Calculated properties

Within PET-OMat-S (machine-learned potential), V₃P (space group I4̄) is found to have a minimum optical phonon frequency ω_min at the Γ point (imaginary modes negative) of 88.64 1/cm. zinc diphosphide (space group Pna2₁) was studied in PBEsol+D3(BJ), where its minimum optical phonon frequency ω_min at the Γ point (imaginary modes negative) equals 83.06 1/cm. Within PBEsol, Fr₂TlAlF₆ (space group Fm3̄m) is found to have a minimum optical phonon frequency ω_min at the Γ point (imaginary modes negative) of 49.88 1/cm. Within MACE-MPA-0 (machine-learned potential), Cd₄ZnO₅ (space group R3m) is found to have a minimum optical phonon frequency ω_min at the Γ point (imaginary modes negative) of 29.42 1/cm. Within PET-OMat-S (machine-learned potential), KGaSe₂ (space group C2/c) is found to have a minimum optical phonon frequency ω_min at the Γ point (imaginary modes negative) of 25.68 1/cm. Zr₃Ti₃GeSi₂ (space group P6̄2m) was studied in PET-OMAD-S (machine-learned potential), where its minimum optical phonon frequency ω_min at the Γ point (imaginary modes negative) equals 131.4 1/cm. Rh₂PdSn (space group I4/mmm) was studied in PBEsol, where its minimum optical phonon frequency ω_min at the Γ point (imaginary modes negative) equals 134.3 1/cm. Within PBEsol, SrCu₂Sn (space group P6₃/mmc) is found to have a minimum optical phonon frequency ω_min at the Γ point (imaginary modes negative) of 42.90 1/cm.